indium antimonide (InSb) (Cmcm, No. 63) was studied in PET-MAD-S 1.6 (machine-learned potential), where its ΔE relative to the WZ phase equals 183.2 meV per atom.
Within GGA-PBEsol, indium nitride (InN) (P-6m2, No. 187) (initial structure: WC type) (remark: doubtful: it includes the strain energy of another functional's geometry) is found to have a ΔE relative to the WZ phase of 537.0 meV per atom.
Within r²SCAN, B3 magnesium oxide is found to have a ΔE relative to the WZ phase of 36.68 meV per atom.
rock-salt gallium nitride was studied in GGA-PBE, where its ΔE relative to the WZ phase equals 477.3 meV per atom.
boron phosphide (BP) (P-6m2, No. 187) was studied in DFT-LDA (remark: doubtful: it includes the strain energy of another functional's geometry), where its ΔE relative to the WZ phase equals 1293 meV per atom.
Within GGA-PBE, aluminum nitride (AlN) (P63/mmc, No. 194) (initial structure: NiAs type) is found to have a ΔE relative to the WZ phase of 330.8 meV per atom.
boron nitride (BN) (F-43m, No. 216) was studied in GGA-PBE (remark: doubtful: it includes the strain energy of another functional's geometry), where its ΔE relative to the WZ phase equals -17.29 meV per atom.
zinc telluride (ZnTe) (R3m, No. 160) was studied in PBE+D3(BJ), where its ΔE relative to the WZ phase equals -4.75 meV per atom.
Within GGA-PBEsol, gallium phosphide (GaP) (R-3m, No. 166) is found to have a ΔE relative to the WZ phase of 115.3 meV per atom.
zinc oxide (ZnO) (P63/mmc, No. 194) was studied in r2SCAN+D3(BJ) (remark: doubtful: it includes the strain energy of another functional's geometry), where its ΔE relative to the WZ phase equals 296.3 meV per atom.
rock-salt cadmium sulphide (Fm-3m, No. 225) was studied in SevenNet-l3i5+D3(BJ) (machine-learned potential), where its ΔE relative to the WZ phase equals 45.13 meV per atom.
zinc-blende tungsten mononitride was studied in WC (remark: doubtful: it includes the strain energy of another functional's geometry), where its ΔE relative to the WZ phase equals 290.2 meV per atom.
Within MACE-MPA-0 (machine-learned potential), rock-salt aluminum phosphide (Fm-3m, No. 225) is found to have a ΔE relative to the WZ phase of 289.3 meV per atom.
theta-tantalum nitride was studied in SCAN (remark: doubtful: it includes the strain energy of another functional's geometry), where its ΔE relative to the WZ phase equals -423.5 meV per atom.
Within r²SCAN, zinc-blende silicon carbide (remark: doubtful: it includes the strain energy of another functional's geometry) is found to have a ΔE relative to the WZ phase of -3.69 meV per atom.
Within GGA-PBEsol, rock-salt gallium arsenide (Fm-3m, No. 225) (remark: doubtful: it includes the strain energy of another functional's geometry) is found to have a ΔE relative to the WZ phase of 253.1 meV per atom.
zinc-blende cadmium selenide was studied in DFT-LDA, where its ΔE relative to the WZ phase equals -1.26 meV per atom.
NaCl-type zinc selenide was studied in DFT-LDA (remark: doubtful: it includes the strain energy of another functional's geometry), where its ΔE relative to the WZ phase equals 250.7 meV per atom.
Within PBE+SOC, silver iodide (AgI) (F-43m, No. 216) (initial space group I-4m2) is found to have a ΔE relative to the WZ phase of -0.85 meV per atom.